## mercury(II) cyanamide [No. 14]
DD-r2SCANH results
calculated band gap: 3.88 eV

## RbKCdTe<sub>2</sub> [No. 119]
r2SCAN meta-GGA results
calculated band gap: 1.01 eV

## BeTa [No. 63], in the unit cell of BeZr
SCAN results
density of states within about 0.2 eV of the Fermi level: 0.746 states/eV per atom
mean Fermi velocity: 4.239 10⁵ m/s

## Mg<sub>2</sub>SSe [No. 115]
rSCAN results
remark: doubtful: it includes the strain energy of another functional's geometry
formation energy: -1.16 eV per atom

## MgLaIrGe<sub>2</sub> [No. 119]
LDA (VWN) results
calculated band gap: 0.00 eV

## AtCl3 [Cmc21]
r2SCAN+D3(BJ) results
longest distance from At to its first shell of neighbours: 2.768 Å

## Ga3Al2Sb5 [Imm2]
DFT-LDA results
calculated band gap: 0.38 eV
experiment: Al0.4Ga0.6Sb (alloy, F-43m): band gap = 1.16 eV (300 K, cast ingot, p-type 8.6e17 to 2.8e18 cm-3, optical)

## KGeO<sub>6</sub>I [No. 149]
MS0 results
mean electron effective mass: 0.62 electron masses

## TiPd<sub>5</sub> [No. 65]
mBEEF results
formation energy: -0.54 eV per atom

## FeB-type TiSi [Pnma], -1% biaxial strain in the (001) plane
HSE06 hybrid DFT results
density of states within about 0.2 eV of the Fermi level: 0.172 states/eV per atom

## Pt5InP [P4/mmm]
vdW-DF3-opt1 results
density of states within about 0.2 eV of the Fermi level: 0.180 states/eV per atom

## GaPOS<sub>3</sub> [No. 1], under uniaxial strain of -1.2% in the [001] direction
r2SCAN meta-GGA results
remark: without LO-TO splitting
highest zone-center phonon frequency: 976 cm⁻¹